HISS gives a Si dangling bond (backed by two Si and one Ge, a model of the Pb1 centre) with As in place of the Si near the interface of SiO2 layer on Si0.75Ge0.25(001) strained to match silicon in-plane (at a depth of 1.0 Å in the Si0.75Ge0.25 from interface 1) (remark: one site in one model; not checked against measurements) a passivation reaction energy (negative if exothermic) exchanging atoms with grey As and Si (Fermi level at mid-gap of Si0.75Ge0.25) of -1.49 eV.
DFT-r2SCAN gives a Si dangling bond (backed by two N and one O) with As in place of the Si near the interface of Si4O5N2 on Si(001) (1.9 Å into the amorphous Si4O5N2 from interface 1) (remark: one site in one model; not checked against measurements) a passivation reaction energy (negative if exothermic) exchanging atoms with grey As and Si (Fermi level at mid-gap of Si) of 1.76 eV.